First-principles data

PBEsol on rescaled r2SCAN geometries predicts that a suspended (111)-oriented film, 1.19 nm in thickness, of silver [Fm-3m] (5 layers of atoms, upper face decorated with ordered chlorine adatoms at an areal density of 6.9 nm⁻²) (remark: not checked against measurements; the adsorbed atoms are so close that they probably repel and overlap) has an adsorption energy per Cl atom relative to ½ Cl2 (negative = bound, no ZPE) of -1.08 eV.